Simulation summary

formula, space group, system, method, remark, result
cubic gallium arsenide, -, "V_As-B_Ga, M_tot = 1 μ_B at q = 0, M_tot = 0 μ_B at q = -1, metastable state at q = 0", HISS, the same atoms are lower as another defect; a lower electronic state was found; the pair isn't bound at some charges; such values missed their lab check, "reorganisation energy λ for q = 0, starting at the q = -1 equilibrium geometry 0.55 eV; reorganisation energy λ for q = -1, starting at the q = 0 equilibrium geometry 0.57 eV"
beta-silicon nitride, -, "Tc_Si, total magnetic moment 1 μB for q = +2 and 2 μB for q = +1", r2SCAN, one charge would lose its carrier to a band; from an extrapolated curve; such values missed their lab check, "reorganisation energy λ for q = +2, starting at the q = +1 equilibrium geometry 0.58 eV; Huang–Rhys factor on the q = +2 potential energy surface, starting from the q = +1 structure 11"
wurtzite GaN, P63mc, "Zn on Ga's site next to a vacancy of Ga, net spin 2 μB at charge -2 and 1 μB at charge -3, in a metastable form at charge -3", r2SCAN, the pair isn't bound at some charges; such values missed their lab check, "reorganisation energy λ for q = -2, starting at the q = -3 equilibrium geometry 0.38 eV; Huang–Rhys factor on the q = -2 potential energy surface, starting from the q = -3 structure 8.5; effective vibrational energy ħΩ of the charge -2 state along the -2/-3 configuration coordinate 33 meV; reorganisation energy λ for q = -3, starting at the q = -2 equilibrium geometry 0.50 eV; Huang–Rhys factor on the q = -3 potential energy surface, starting from the q = -2 structure 11; effective vibrational energy ħΩ of the charge -3 state along the -2/-3 configuration coordinate 39 meV"
monoclinic hafnium oxide, -, "Hᵢ-Y_Hf, M_tot = 1 μ_B at q = -1, M_tot = 0 μ_B at q = -2, metastable state at q = -2", DD-r2SCAN, one charge is never the lowest (negative U); a lower electronic state was found; the pair isn't bound at some charges; such values missed their lab check, "reorganisation energy λ for q = -1, starting at the q = -2 equilibrium geometry 0.85 eV; Huang–Rhys factor on the q = -1 potential energy surface, starting from the q = -2 structure 23; effective vibrational energy ħΩ of the charge -1 state along the -1/-2 configuration coordinate 28 meV; reorganisation energy λ for q = -2, starting at the q = -1 equilibrium geometry 0.65 eV; Huang–Rhys factor on the q = -2 potential energy surface, starting from the q = -1 structure 17; effective vibrational energy ħΩ of the charge -2 state along the -1/-2 configuration coordinate 27 meV"